Calculated properties

Formula	Symmetry	Case	Method	Remark	Result
CsTiTe₂	C2/c, monoclinic	neutral Te_{Ti} defect, supercell of 32 atoms	r2SCAN	-	net spin magnetic moment per cell 4 Bohr magnetons; largest atomic spin magnetic moment 0.960 Bohr magnetons
H4CoO2Br2	C2/m	neutral O interstitial, 27-atom cell	PBEsol+SOC	-	net spin magnetic moment per cell 8.986 Bohr magnetons; largest atomic spin magnetic moment 2.508 Bohr magnetons; largest orbital moment magnitude on any atom 0.205 Bohr magnetons
Rb₂Cu₂TiS₄	P4₂/mcm, tetragonal	Zn_{Cu} defect, 1 out of 8	SOGGA11	-	net spin magnetic moment per cell 0.901 Bohr magnetons; largest atomic spin magnetic moment 0.293 Bohr magnetons
K₃LiIrO₄	C2/c, monoclinic	neutral V_{Li} defect, supercell of 36 atoms	r2SCAN	-	net spin magnetic moment per cell 11 Bohr magnetons; largest atomic spin magnetic moment 1.371 Bohr magnetons
ScAlO₃ perovskite	Pnma, orthorhombic	Ni_{Al} defect, 1 out of 8	r2SCAN+rVV10	-	net spin magnetic moment per cell 1 Bohr magnetons; largest atomic spin magnetic moment 0.853 Bohr magnetons
FePS	P2₁/c, monoclinic	Mn_{Fe} defect, 1 out of 12	r2SCAN+rVV10	-	net spin magnetic moment per cell 1 Bohr magnetons; largest atomic spin magnetic moment 1.440 Bohr magnetons
CsRb2Ag3Bi2	R-3m	Pt substituting for Ag, 1 in 12	optB86b-vdW	-	net spin magnetic moment per cell 0.958 Bohr magnetons; largest atomic spin magnetic moment 0.230 Bohr magnetons
chalcopyrite AgAlS₂	I4̄2d, tetragonal	Fe_{Ag} defect, 1 out of 8	PBEsol	-	net spin magnetic moment per cell 3 Bohr magnetons; largest atomic spin magnetic moment 2.577 Bohr magnetons
Mg2Si	Fm-3m	Zr substituting for Mg, 6.25% Zr	WC	doubtful: the moment doesn't fit the electron count, so bands are partly filled on this k-mesh	net spin magnetic moment per cell 1.482 Bohr magnetons; largest atomic spin magnetic moment 0.366 Bohr magnetons
Ag₂CdSiS₄	Pmn2₁, orthorhombic	As_{S} defect (site 1 of 3), 1 out of 16	vdW-DF-C09	-	net spin magnetic moment per cell 0.927 Bohr magnetons; largest atomic spin magnetic moment 0.391 Bohr magnetons
Ni₇Sn	Fm3̄m, cubic	Mn_{Ni} defect (next to 12 Ni), 1 out of 28	LDA	doubtful	net spin magnetic moment per cell 8.988 Bohr magnetons
ferroelectric LiNbO3	R3c	In substituting for Li, 1 in 8	PBEsol	doubtful: the moment doesn't fit the electron count, so bands are partly filled on this k-mesh	net spin magnetic moment per cell 0.667 Bohr magnetons; largest atomic spin magnetic moment 0.079 Bohr magnetons
CsHf₂Br₉	P2/c, monoclinic	Se_{Br} defect (site 2 of 5), 1 out of 36	PBEsol	-	net spin magnetic moment per cell 1 Bohr magnetons; largest atomic spin magnetic moment 0.530 Bohr magnetons
La₂OS₂	Ibam, orthorhombic	N_{O} defect, 1 out of 6	r2SCAN+rVV10	-	net spin magnetic moment per cell 1 Bohr magnetons; largest atomic spin magnetic moment 0.602 Bohr magnetons
Na2LiIrCl6	R3	Pb substituting for Na (site 1 of 2), 1 in 8	r2SCAN	-	net spin magnetic moment per cell 1 Bohr magnetons; largest atomic spin magnetic moment 0.197 Bohr magnetons
Cs₃Ag₂Cl₃Br₂	Fmmm, orthorhombic	Se_{Cl} defect (next to 6 Cs), 1 out of 9	LDA	doubtful	net spin magnetic moment per cell 0.000 Bohr magnetons; largest atomic spin magnetic moment 0.000 Bohr magnetons
K₂Li₂ZrTe₄	C222, orthorhombic	Nb_{Zr} defect, 1 out of 4	HLE16	-	net spin magnetic moment per cell 0.989 Bohr magnetons; largest atomic spin magnetic moment 1.130 Bohr magnetons
BaH₄O₂Br₂	C2/c, monoclinic	N_{O} defect, 1 out of 16	r2SCAN	-	net spin magnetic moment per cell 1 Bohr magnetons
Hf₃Zr₂SSe₉	P3m1, trigonal	Cl_{Se} defect (site 1 of 9), 1 out of 36	r2SCAN+D3(BJ)	doubtful	net spin magnetic moment per cell 0.304 Bohr magnetons; largest atomic spin magnetic moment 0.054 Bohr magnetons
MgAl₂O₄ spinel	-	Cu_{Al} defect, 1 out of 16	mBJ	-	net spin magnetic moment per cell 2 Bohr magnetons; largest atomic spin magnetic moment 1.069 Bohr magnetons
Ga₇N₂P₃As₂	P1, triclinic	neutral Nᵢ defect, supercell of 28 atoms	r2SCAN+D3(BJ)	-	net spin magnetic moment per cell 1 Bohr magnetons; largest atomic spin magnetic moment 0.159 Bohr magnetons
ReOF₂	-	Mn_{Re} defect in a sheet, 1 out of 8	r2SCAN	-	net spin magnetic moment per cell 0.000 Bohr magnetons; largest atomic spin magnetic moment 2.751 Bohr magnetons
Sn₂PtS₃Se₃	P3m1, trigonal	Ga_{Sn} defect (site 1 of 2), Ga doping level: 12.5%	PBEsol+D3(BJ)	doubtful: it relaxed to a cell whose proportions differ from the given one's by over 8%	net spin magnetic moment per cell 0.499 Bohr magnetons; largest atomic spin magnetic moment 0.034 Bohr magnetons
KSrNb₂O₆F	Immm, orthorhombic	neutral V_{Nb} defect, supercell of 44 atoms	r2SCAN	-	net spin magnetic moment per cell 1 Bohr magnetons; largest atomic spin magnetic moment 0.287 Bohr magnetons
Si2N2O	Cmc21	Cu substituting for Si, 1 in 16	r2SCAN	doubtful: the cell isn't fully relaxed	net spin magnetic moment per cell 3 Bohr magnetons; largest atomic spin magnetic moment 0.963 Bohr magnetons
In3GaTeSe3	R3m	Si substituting for Ga, 1 in 4	r2SCAN+rVV10	doubtful: the moment doesn't fit the electron count, so bands are partly filled on this k-mesh	net spin magnetic moment per cell 0.778 Bohr magnetons; largest atomic spin magnetic moment 0.100 Bohr magnetons
V₂CdCl₆	C2/m, monoclinic	Nb_{V} defect, 1 out of 6	rVV10	not the ground state; doubtful: the cells may be in different spin or electronic states, so their differences needn't come from the stated change	net spin magnetic moment per cell 12 Bohr magnetons
CsPbInCl₆	P312, trigonal	Au_{Pb} defect, 1 out of 6	PBEsol	-	net spin magnetic moment per cell 1 Bohr magnetons; largest atomic spin magnetic moment 0.429 Bohr magnetons
VFe4Al3	P4/mmm	neutral Fe vacancy (8-fold site), 32-atom cell	PBEsol	doubtful	net spin magnetic moment per cell 4.266 Bohr magnetons
Al₂Te₃	I4₁md, tetragonal	Si_{Al} defect, 1 out of 12	BEEF-vdW	doubtful	net spin magnetic moment per cell 0.332 Bohr magnetons; largest atomic spin magnetic moment 0.047 Bohr magnetons
half-Heusler TiPtGe	F-43m	Bi substituting for Pt, 12.5% Bi	LDA	doubtful: the moment doesn't fit the electron count, so bands are partly filled on this k-mesh	net spin magnetic moment per cell 2.656 Bohr magnetons; largest atomic spin magnetic moment 0.334 Bohr magnetons
YCuW2O8	P2/c	Mn substituting for Cu, 1 in 4	PBEsol	-	net spin magnetic moment per cell 4 Bohr magnetons; largest atomic spin magnetic moment 4.007 Bohr magnetons